First-principles data

Calculations on a Ga atom (bonded to 4 O; to 5 O without the defect; 2.23 Å from the defect) at an O vacancy (charge 0; the missing O was bonded to 3 Ga; nearest metals Ga at 1.5 Å, Ga at 1.7 Å, Ga at 2.2 Å, Ga at 3.3 Å and Ga at 3.5 Å) in glassy Ga2O3 with r²SCAN (remark: such values missed their lab check; a learned potential made the glass) yield a NQCC C_Q for Ga-71 of -21.7 MHz and an asymmetry η_Q of the quadrupole coupling tensor of 0.77.
Calculations on a Ga atom (bonded to 5 O at 1.88 to 2.02 Å) in non-crystalline InGaZnO4 formed by cooling at 270 kelvin per picosecond (defect-free, melt-quenched sample 4) with r2SCAN with semicore states (remark: such values missed their lab check; a learned potential made the glass) yield a NQCC C_Q for Ga-71 of -18.3 MHz.
Calculations on a Ga atom (bonded to 4 O at 1.83 to 1.90 Å) (the 2nd highest in coupling of 3 such) in amorphous Ga-Zn-O with Ga:Zn = 2:1 (defect-free, melt-quenched sample 1) with r²SCAN (remark: such values missed their lab check; a learned potential made the glass; the sign means little, as η is near 1) yield a NQCC C_Q for Ga-71 of -10.9 MHz and an asymmetry η_Q of the quadrupole coupling tensor of 0.91.
Calculations on a Ga atom (bonded to 4 O at 1.79 to 1.88 Å) in amorphous oxide with a metal composition of In:Ga:Zn = 1:3:2 (defect-free, melt-quenched sample 3) with HSE06 on r2SCAN geometries (remark: such values missed their lab check; a learned potential made the glass; the sign means little, as η is near 1) yield a NQCC C_Q for Ga-71 of -16.8 MHz.